{"compound": "RbIrS₂", "space_group": "R3̄m", "method": "PET-MAD-S 1.6 (machine-learned potential)", "arithmetic mean of the Voigt and Reuss shear moduli [GPa]": 41.93, "Young's modulus (Voigt–Reuss–Hill average) [GPa]": 105.7, "C11 [GPa]": 163.8, "C12 [GPa]": 48.18, "C13 [GPa]": 43.65, "C33 [GPa]": 91.30}
{"compound": "CaInAsO", "space_group": "P6₃mc", "method": "GGA-PBEsol", "formation enthalpy [eV per atom]": -1.44}
{"compound": "ordered In₀.₇₅Al₀.₂₅P₀.₂₅As₀.₇₅", "space_group": "R3m", "method": "r2SCAN+D4", "cell volume per atom [A^3/atom]": 26.1}
{"compound": "Ba₅Bi₂OSe", "space_group": "P4/mmm", "system": "on the lattice of Ba5Bi2OTe", "method": "GGA-PBEsol", "remark": "without LO-TO splitting", "ω_max(Γ) [cm⁻¹]": 196}